Formula & Symmetry & Case & Functional & IP [eV] \\
\hline
Bi$_2$InO$_4$F (010) & C2/m, no. 12 & t$_{film}$ = 6.8 Å & r²SCAN+D3(BJ) & 6.17 \\